According to RPBE//rev-vdW-DF2, Al–(Me-amd) bond cleavage in Al(Me-amd)(CH3)* on Al-terminated NiAl(100), giving Al(CH3)* + Me-amd* (Me-amd: N,N'-dimethylacetamidinate) has an activation energy from the adsorbed reactant of 0.51 eV.

According to optB88-vdW//rev-vdW-DF2, CH2CO adsorbed on the NiSi (010) facet terminated by nickel and silicon (b axis shortest, c axis longest) (remark: the same calculation in rev-vdW-DF2 missed its lab check on binding energies) has a Gibbs free energy change on adsorption (harmonic) at 200 °C and 10 Pa of -1.10 eV, a Gibbs free energy change on adsorption (harmonic) at 300 °C and 10 Pa of -0.82 eV and a Gibbs free energy change on adsorption (harmonic) at 400 °C and 10 Pa of -0.54 eV.

At the PBEsol ΔSCF on r2SCAN+rVV10 geometries level, a Hf atom (in Cl3Hf; bonded to 3 Cl, and to 3 F of the surface) of reacted HfCl4 (split into Cl3Hf (on F and Ga) and Cl (on Ga)) on fluorinated β-Ga2O3(010) with 2.9 terminal F and 8.7 μ-F per nm² (coverage 0.73 per nm²) (remark: its lab check passed, but had no case like this; the surface is metastable, as it has a lower form; its calibration, in a metal, may not carry over; other products may be lower; less sure for a transition metal in a compound) shows a Hf 4f7/2 core-level binding energy (CLBE, from the surface's pre-adsorption vacuum level, aligned to one measured peak) of 23.79 eV.

According to DFT-HSE06, a C-on-Sb substitution (CSb) in stibnite diantimony trisulfide (on the 4c site with 5 S neighbours at a mean 2.70 Å) (remark: not checked against measurements) has a max. stable charge state q of 1 e and a lower end of the stable charge-state range of -1 e.

At the RPBE//rev-vdW-DF2 level, the decomposition of WO2Cl2* to WOCl2* + O* over silicon-terminated tetragonal WSi2(112) with preadsorbed tungsten (18.5 atoms/nm²) (1.24 nm² cell) (remark: the surface itself rearranges; an adsorbed state may be short-lived; it may split as it lands; the barrier may be too high, as the path starts above the reactants' lowest state; the layer is metastable; only an estimate, as no saddle converged; further bonds break past the saddle) shows an activation energy from the adsorbed reactant of 1.26 eV.

According to r2SCAN ΔSCF on r2SCAN+rVV10 geometries, a surface Al atom (bonded to 9 Al, and to W of the adsorbate; 0.1 Å above the adsorbate-free surface's top heavy atom; one of 3 alike) beside the adsorbed product of the step W(CO)6 → W(CO)5* + CO* on bare Al(111) slab (coverage 0.91 per nm²) (remark: its lab check passed, but had no case like this; the product may have lower forms) has an E_B(Al 2p3/2) (E_F = 0, calibrated to one experimental line) of 72.77 eV, a ΔBE(Al 2p3/2) vs. the substrate peak of 0.12 eV, an initial-state contribution to the substrate-referenced aluminum 2p3/2 binding-energy shift of 0.18 eV and a final-state contribution to the Al 2p3/2 core-level shift relative to the substrate peak of -0.06 eV.

At the r2SCAN+rVV10 level, the band of the O-H stretch of hydrogen-bonded OH bonded to Si (the higher in wavenumber of 2 such; one mode per cell) at the reacting site before the step Zr-O-H* + HfCl4 → Zr-O-HfCl3* + HCl (earlier: ZrCl4 binds at O-H and loses Cl as HCl, then H2O replaces the grafted group's Cl with OH, releasing HCl (three times)) on (101) surface of α-cristobalite SiO2 with 4.9 Q³ silanols/nm² (1.6 nm² cell) (remark: not checked against measurements) shows an absolute IR intensity A per cell (E-field perpendicular to the surface) of 350 km/mol.

At the DFT-r2SCAN level, a free-standing [110] NW (diameter 0.55 nm) of ditungsten nitride in I4_1/amd (12 atoms per repeat, as W8N4) (remark: partly reconstructed from the ideal cut; magnetic here, unlike the bulk, perhaps spuriously; functionals differ widely on its moments; its moments gain little, and may vanish with more k-points) shows an electronic DOS per atom at the Fermi energy (smearing applied, Fermi energy in the bandgap) of 0.0971 states/(eV atom).

According to rev-vdW-DF2, an ordered monolayer of the sulfonic acid C8H18O3S (R-SO3H → RSO3* + ½ H2, R = octyl) on adsorbate-free Ir(111) surface (4.49 molecules per nm², 2 per cell) (remark: this kind of calculation missed its lab check) has a monolayer thickness (top atom of the uncoated surface to top atom of the molecules, excluding H) of 11.2 Å.

According to DLPNO-CCSD(T)/CBS//B3LYP-D4 plus ωB97M-V/SMD solvation, the aqueous cleavage of the Si-Sn bond of SiF3-SnH3 (a cluster model of SiGeSn) by water (3 further explicit waters, in pure water, associative path) (remark: this method missed its lab check) has a Gibbs free energy change from the separated reactants to the product complex at 25 °C of -69.8 kJ/mol.

At the PBEsol on HSE06 geometries level, C on B's site next to a vacancy of B in BN in F-43m (charge 0, spin 1, about Cs symmetry, nucleus: N with 3 B at 1.51 to 1.52 Å, 2.75 Å from the atom with the most spin, mean of 2 alike) shows an a_iso(¹⁴N) of 19.5 MHz, a nitrogen-14 anisotropic hyperfine parameter (A∥ − a)/2 of 12.6 MHz, an e²Qq/h (¹⁴N) of 1.08 MHz and a net spin within the atom's Voronoi cell of 0.482 electrons.

According to r2SCAN with a full core hole, an O atom (neighbours Ga at 1.88 Å (which has 4 O), Ga at 1.93 Å (4 O), In at 2.31 Å (6 O); 2.22 Å from the defect) at an O vacancy (charge +2; the missing O was bonded to 1 Ga and 2 Zn; nearest metals Ga at 2.2 Å, Zn at 2.4 Å, Zn at 2.6 Å, Ga at 3.2 Å and Ga at 3.5 Å) in amorphous oxide with a metal composition of In:Ga:Zn = 1:4:1 (1 eV broadening, energy scale calibrated to ZnO's measured peak) (remark: not checked against measurements; a learned potential made the glass; includes a lasting rearrangement of the glass) has an O K-edge XAS peak cross-section (1st of 3 peaks) of 1.04 Mb, an O K-edge XAS peak cross-section (peak 2 of 3) of 0.81 Mb and an O K-edge XAS peak height (absolute cross section, 3rd of 3 peaks) of 0.73 Mb.

According to DFT-r2SCAN, Ga on Al's site next to a vacancy of O in theta-Al2O3 in C2/m (in its lowest form at each charge) (remark: not checked against measurements) has a (0/-) acceptor level above the valence band of 5.43 eV, a pressure coefficient of the energy separation from the VBM up to the (0/-1) level of 18 meV/GPa and a pressure derivative of the (0/-1) level depth below the conduction-band minimum of 26 meV/GPa.

According to ωB97M-V/SMD//B3LYP-D4, Si-O bond cleavage in Si(OH)3-OH by H3PO4 in aqueous solution (4 further explicit waters, etchant at 1 mol/L, an alternative to the lowest path found, associative path) (remark: this method missed its lab check) has a Gibbs free energy barrier at 25 °C (largest rise from the reactants or any preceding minimum) of 69.7 kJ/mol.

At the HSE06 on r2SCAN geometries level, an O atom (bonded to 3 Zn; 3.46 Å from the defect) at an O vacancy (charge +2; the missing O was bonded to 1 Ga and 3 Zn; nearest metals Ga at 2.0 Å, Zn at 2.1 Å, Zn at 2.7 Å, Zn at 2.8 Å and Ga at 3.4 Å) in amorphous oxide with a metal composition of In:Ga:Zn = 1:3:6 (remark: such values missed their lab check; a learned potential made the glass) shows a ¹⁷O QCC (C_Q) of 4.47 MHz.

At the r2SCAN on HSE06 geometries level, an oxygen divacancy (VO–VO) in argutite (germanium(IV) oxide) (charge +1, spin 1/2, about C2h symmetry, nucleus: O with 3 Ge at 1.87 to 1.88 Å, 4.36 Å from the atom with the most spin, mean of 4 alike) (remark: in a test radical the isotropic part was over 25% off the all-electron value) shows a ¹⁷O A_iso of -5.59 MHz and a uniaxial hyperfine constant b of the oxygen-17 nucleus (A∥ = a + 2b) of -0.79 MHz.

At the r2SCAN ΔSCF on HSE06 geometries level, an O atom (bonded to 3 Al at 1.71 to 1.95 Å; 2.1 Å from the defect's centre; 0.9 Å into the amorphous Al2O3 from the interface) at an O vacancy (charge +2; 1.9 Å into the amorphous Al2O3 from the interface) in a stack of amorphous Al2O3 on (-201) β-Ga2O3 (remark: atoms' shifts narrowly missed their lab check; one small model of the interface; the glass has partly ordered; includes this model's interface dipole) shows an O 1s CLS vs. the mean O 1s line in pristine β-Ga2O3 of 0.86 eV.

According to harmonic transition-state theory on rev-vdW-DF2, acac dissociation from adsorbed Rh(acac)(CO)2 into Rh(CO)2* + acac* on O-precovered Rh(211) (7.9 O/nm²) (1.78 nm² cell, acac: acetylacetonate) (remark: this method missed its lab check on clean surfaces' barriers; the surface itself rearranges; DFT didn't follow the whole path; may be too fast, as any rise to the separated fragments isn't counted) has a log10 k_f(200 °C) in s⁻¹ of 5.3, a log10 k_f(300 °C) in s⁻¹ of 6.5, a log10 k_f(400 °C) in s⁻¹ of 7.4 and a log10 of the reactive uptake coefficient at 300 °C, excluding site blocking by the layer of -0.1.

At the transition-state theory with Eckart tunneling on PBE0-D3(BJ)//ωB97X-D3(BJ) level, the gas-phase protolysis ScBr3 + CH3C(O)OH → Sc(CH3C(O)O)Br2 + HBr (remark: the same calculation in ωB97M-V missed its lab check on rates; in ωB97M-V at 300 °C it's limited by collisions, so only an upper bound; overstated, as the saddle lies below the reactants) shows a log10 of the high-pressure-limit rate constant (cm³ molecule⁻¹ s⁻¹) at 100 °C of -9.5, a log10 of the high-pressure-limit rate constant (cm³ molecule⁻¹ s⁻¹) at 200 °C of -9.5, a log10 of the high-pressure-limit rate constant (cm³ molecule⁻¹ s⁻¹) at 300 °C of -9.4 and a log10 of the high-pressure-limit rate constant (cm³ molecule⁻¹ s⁻¹) at 400 °C of -9.5.

According to PBEsol on HSE06 geometries, Sr on Hf's site next to Ti on Hf's site in HfZrO4 in Pc (polar orthorhombic phase, Hf and Zr in alternate (001) planes, charge -1, spin 1/2, about C1 symmetry, nucleus: Hf with 7 O at 2.04 to 2.27 Å, 3.14 Å from the atom with the most spin) (remark: this charge is never the stable one) has a net spin within the atom's Voronoi cell of -0.004 electrons.

According to PBEsol on HSE06 geometries, a pair made of a Be-on-Si substitution and a F interstitial (Be_Si–F_i) in 4H-carborundum (4H polytype, charge 0, spin 1/2, on the hexagonal site of Si, about Cs symmetry, nucleus: Si with 4 C at 1.84 to 1.89 Å, 1.84 Å from the atom with the most spin) has a net spin within the atom's Voronoi cell of 0.014 electrons.

According to DFT-PBEsol, the band of the symmetric Ru-C stretch of CH bonded to two C and Ru (mixed with the motion of the slab's own bonds; one mode per cell) at the reacting site after the step Si-H* + Ru(EtCp)(dmpd) → Si-Ru(EtCp)* + Hdmpd (dmpd = 2,4-dimethylpentadienyl) on Si(100)-(2×1), with one H on each dimer atom (1.2 nm² cell) (remark: not checked against measurements; the product may have lower forms; less sure, as it couples to atoms that were held; rough, from few k-points) has a per-cell infrared absorption intensity summed over x and y in the surface plane of 19 km/mol.

According to rev-vdW-DF2, CCCCC* → CCC* + C2* on the Al/Cu-terminated η2-CuAl(001) surface, indexed with b < c < a (remark: this method missed its lab check; the barrier may be far too high, as the path may not begin at the reactant's lowest pose) has an activation energy from the adsorbed reactant of 1.74 eV.

According to RPBE//r2SCAN+rVV10, the ligand transfer F* + AlCl2(CH3) → Cl* + AlFCl(CH3), which hands Cl to a top Hf atom (originally bonded to 5 F and 3 O) on fluorinated monoclinic HfO2(-111), with 18.3 F per nm² (1.31 nm² cell) (remark: r2SCAN+rVV10 missed its lab check on barriers; a higher saddle may lie on the way; a lower path may exist; a more strongly bound state lies off this path; other bonds change too; the barrier may be largely the molecule's release from another site; the starting site has a lower form; the surface is metastable, as it has a lower form) has a largest cumulative energy rise from any state to a later one on the reaction and desorption pathway of 1.97 eV.

At the LDA on r2SCAN+rVV10 geometries level, a shorted capacitor of polar (Pca21) Hf0.5Zr0.5O2 (111) between Ir(111) electrodes (6 cation planes thick, ordered alloy, fcc Ir strained to fit the film, abrupt single-domain model, polarization counted from cubic fluorite, with 1/2 N added for each outermost cation at its top interface, polarized away from the top interface) (remark: the same calculation in HSE06 missed its lab check) shows an electron barrier Φ_e at the interface with negative bound polarization charge of 2.41 eV, an n-type SBH (polarization into the interface) of 1.95 eV, a Φ_p (P pointing away from the interface) of 1.54 eV and a φ_Bp at the interface where P points from the film into the electrode of 2.01 eV.

According to HISS, a Ge vacancy near the interface of pseudomorphic Si on Si0.75Ge0.25(001) (2.1 Å into the Si0.75Ge0.25 from interface 1, at a site bonded to 4 Si) (remark: one site in one model; shallow levels aren't counted; a nearby site is lower; a lower state of another sort isn't counted) has an energetically favoured charge state with E_F at the top of the Si0.75Ge0.25 valence band of 1 e and a favored charge state under n-type-limit conditions, E_F = E_C of Si0.75Ge0.25 of -2 e.

At the r2SCAN with semicore states level, an O atom (bonded to 3 Ga at 1.82 to 1.99 Å) in a-Ga-Zn-O (cation ratio Ga:Zn = 5:1) (defect-free, quenched sample 6) (remark: such values missed their lab check; a learned potential made the glass; the sign means little, as η is near 1) shows a ¹⁷O QCC (C_Q) of 4.25 MHz.

At the LAK on r2SCAN geometries level, a Zn atom (bonded to 4 O; 3.16 Å from the defect) at interstitial H (charge -1; as a hydroxyl; nearest metals Zn at 2.5 Å, Zn at 2.6 Å, Zn at 3.0 Å, Ga at 3.0 Å and Zn at 3.2 Å) in amorphous Ga-Zn oxide (Ga:Zn = 1:1) (remark: such values missed their lab check; a learned potential made the glass; metals trap two of the electrons) shows a ⁶⁷Zn quadrupole coupling constant (C_Q) of 25.1 MHz.

According to r2SCAN+rVV10, antipolar orthorhombic (Pbca) Hf0.5Zr0.5O2 doped with 3.12 cat.% Sr, charge-compensated by oxygen vacancies on 1.56% of the O sites (clamped to the polar phase's (001) plane at +2% biaxial strain, in its own lowest orientation, one quasi-random Zr16Hf15SrO63 cell) has an effective CN of Sr of 6.3, an average bond length l_av of Sr of 2.483 Å, an effective CN of Hf of 6.7, an average bond length l_av of Hf of 2.138 Å, an effective CN of Zr of 6.7 and an average bond length l_av of Zr of 2.157 Å.

At the harmonic transition-state theory on RPBE//rev-vdW-DF2 level, the decomposition of adsorbed AlH(N(CH3)3) to adsorbed Al(N(CH3)3) and an adsorbed hydrogen atom on the Al/Ru-terminated (110) surface of RuAl shows a log10 k_f(200 °C) in s⁻¹ of 12.9, a log10 k_f(300 °C) in s⁻¹ of 13.0, a log10 k_f(400 °C) in s⁻¹ of 13.1 and a log10(k_rev/s⁻¹) at 300 °C, per site at unit coverages of 13.1.

At the PBEsol on r2SCAN geometries level, Au on C's site in NbC in Fm-3m (remark: not checked against measurements; the ideal crystal is unstable in this method) shows a dissolution energy of Au with bulk Au and diamond as reference states of 4.30 eV.

At the r2SCAN molecular dynamics level, one impact of a neutral 50 eV Ar atom on (2×1)-O phase on Mo(110), with half a monolayer of O in threefold hollow sites (incident along the normal, aimed at a point 0.1 Å from the highest Mo atom, on a line that passes 1.77 Å from O 1.1 Å above the top and 1.78 Å from O 1.1 Å above the top, slab at 0 K) (remark: one trajectory, not a mean) shows an Ar projectile depth at deepest penetration (from the topmost host atom, positive downward) of -1.23 Å, a minimum projectile–Mo separation during the impact of 1.37 Å, a minimum projectile–O separation during the impact of 1.95 Å, a largest recoil energy imparted to any one molybdenum atom of the target of 29.49 eV and a largest recoil energy imparted to any one oxygen atom of the target of 2.13 eV.